DFT results

GaAlSb2 (P-4m2, tetragonal), Al-site W, an ordered alloy / DD-RSH-CAM / shortest W–Sb bond length, q = +1 2.66 Å / off-centre displacement of the W atom at charge +1 0.05 Å / shortest W–Sb bond length, q = 0 2.68 Å / off-centre displacement of the W atom at charge 0 0.11 Å / shortest W–Sb bond length, q = -1 2.61 Å / off-centre displacement of the W atom at charge -1 0.02 Å